Calculated properties

When Zn<sub>8</sub>Ga<sub>2</sub>O<sub>11</sub> (P-3m1) is calculated with r2SCAN, the density is 6.45 g/cc, the energy above the convex hull of competing phases is 126 meV atom⁻¹ and the cohesive energy (E<sub>coh</sub>) is 3.92 eV atom⁻¹. We ran r²SCAN+U on YFe<sub>2</sub>O<sub>5</sub> (Pmmn) and found that its density is 4.73 g/cc and its energy above the convex hull of competing phases is 145 meV atom⁻¹. We ran r2SCAN on Ta<sub>3</sub>Pd<sub>2</sub>S<sub>6</sub> (P6<sub>3</sub>/mmc) and found that its density is 7.82 g/cc, its energy above the convex hull of competing phases is 65 meV atom⁻¹, its cohesive energy (E<sub>coh</sub>) is 5.48 eV atom⁻¹ and its total DOS at the Fermi energy is 0.77 per eV per atom. When Sr<sub>4</sub>AgTa<sub>3</sub>O<sub>12</sub> (P2<sub>1</sub>/c) is calculated with r2SCAN, the density is 7.30 g/cc, the energy above the convex hull of competing phases is 97 meV atom⁻¹ and the cohesive energy (E<sub>coh</sub>) is 6.39 eV atom⁻¹.